First-principles data

We ran HSE06 on the Al_Si defect (4-fold site) in La2Pd4AgSi3 [P-4m2] (1/12 substitution) and found that its density of states within about 0.4 eV of the Fermi level is 0.456 states/eV per atom.
When the neutral Sn_Zr defect (14-fold site) in Zr6Sn2O [P4/mnc] (supercell of 36 atoms) is calculated with r²SCAN, the density of states within about 0.4 eV of the Fermi level is 0.676 states/eV per atom.
When the neutral Va_Ca defect in SrCaCu2P2 [P-3m1] (supercell of 24 atoms) is calculated with r²SCAN, the density of states within about 0.4 eV of the Fermi level is 0.208 states/eV per atom.
When Mg substituting for Li in Rb2LiCdF6 [Fm-3m] (1 in 4) is calculated with HSE12, the density of states within about 0.4 eV of the Fermi level is 0.264 states/eV per atom.
We ran PBEsol on BaMgPdZn [R3m] and found that its density of states within about 0.4 eV of the Fermi level is 0.553 states/eV per atom.
We ran AM05 on A15 V3Sn [Pm-3n] and found that its density of states within about 0.4 eV of the Fermi level is 1.381 states/eV per atom.
When Ag6ZnGa5 [C2/m] is calculated with PBEsol, the density of states within about 0.4 eV of the Fermi level is 0.321 states/eV per atom.
When the Pd_Ag defect in ScAgZn2 [F-43m] (1/8 substitution) is calculated with HSE06, the density of states within about 0.4 eV of the Fermi level is 0.370 states/eV per atom.
When the Hf_Ta defect (site 3 of 3) in Ta3WO6 [R3] (1/12 substitution) is calculated with mBEEF (remark: doubtful: the cells may differ in a second way, such as a distortion that only some of them made, so their differences needn't come from the stated change), the density of states within about 0.4 eV of the Fermi level is 0.336 states/eV per atom.
We ran rVV10 on the As_Te defect (site 5 of 5) in ordered Hf0.2Ti0.8Te2 [P-3m1] (1/30 substitution) and found that its density of states within about 0.4 eV of the Fermi level is 0.499 states/eV per atom.
We ran HSE06 on the Hf_Sc defect (site 2 of 3) in Sc5SeS5 [P-1] (1/15 substitution) and found that its density of states within about 0.4 eV of the Fermi level is 0.290 states/eV per atom.
When the In_Zn defect in AuCu3Zn4 [P4/mmm] (1/16 substitution) is calculated with EV93, the density of states within about 0.4 eV of the Fermi level is 0.245 states/eV per atom.
We ran HSE06 on the neutral Va_Sc defect (next to 1 Rh, 3 Sc and 12 Zn) in Sc3RhZn8 [Cm] (supercell of 36 atoms) and found that its density of states within about 0.4 eV of the Fermi level is 0.345 states/eV per atom.
We ran r2SCAN+D3(BJ)-ATM+SOC on the neutral Sr_Mg defect in SrMg2In9 [P4/mmm] (supercell of 24 atoms) and found that its density of states within about 0.4 eV of the Fermi level is 0.411 states/eV per atom.
When AuCu2SiS4 [I-42m] is calculated with PBEsol (remark: doubtful: the average over energy may be far from the value at the Fermi level itself, and can even change the other way), the density of states within about 0.4 eV of the Fermi level is 0.485 states/eV per atom.
We ran r²SCAN on the Ga_Sn defect in In3Sn [I4/mmm] (1/8 substitution) (remark: doubtful) and found that its density of states within about 0.4 eV of the Fermi level is 0.395 states/eV per atom.
When the neutral C_i defect in V4C3 [Cmmm] (supercell of 28 atoms) is calculated with HSE06, the density of states within about 0.4 eV of the Fermi level is 0.385 states/eV per atom.
When Mg2Sc3Pd3 [P63/mcm] is calculated with rev-vdW-DF2, the density of states within about 0.4 eV of the Fermi level is 0.757 states/eV per atom.
We ran r2SCAN+rVV10 on a neutral N interstitial in BaPtPd2 [C2/m] (36-atom cell) and found that its density of states within about 0.4 eV of the Fermi level is 0.572 states/eV per atom.
When the neutral Va_Ga defect (site 2 of 2) in Cu11Ga3 [Pm] (supercell of 28 atoms) is calculated with PBEsol, the density of states within about 0.4 eV of the Fermi level is 0.304 states/eV per atom.
We ran rVV10 on the Mo_Ta defect (site 1 of 2) in 6R-tantalum disulfide [R3m] (1/8 substitution) (remark: doubtful: the cells may differ in a second way, such as a distortion that only some of them made, so their differences needn't come from the stated change) and found that its density of states within about 0.4 eV of the Fermi level is 0.591 states/eV per atom.
We ran PBEsol on the neutral Va_O defect (6-fold site) in Sr6NbO8 [Fm-3m] (supercell of 30 atoms) and found that its density of states within about 0.4 eV of the Fermi level is 0.365 states/eV per atom.
We ran rSCAN on the P_N defect (site 2 of 6) in Nb5V2CN6 [P3m1] (doped with 16.7% phosphorus) and found that its density of states within about 0.4 eV of the Fermi level is 0.319 states/eV per atom.
We ran N12 on In substituting for Ga in Y4PdAg2Ga [R-3m] (1 in 4) and found that its density of states within about 0.4 eV of the Fermi level is 0.708 states/eV per atom.